formula	symmetry	system	functional	remark	a_iso(²⁷Al) [MHz]	b(²⁷Al) = (A_∥ − A_iso)/2 [MHz]
alpha-Al2O3	R-3c	In on Al's site, charge -1, spin 1/2, about C3 symmetry, nucleus: Al with 6 O at 1.82 to 1.99 Å, 3.74 Å from the atom with the most spin, mean of 3 alike	PBEsol on HSE06 geometries	this charge is never the stable one; the isotropic part lacks core polarization	10.7	0.21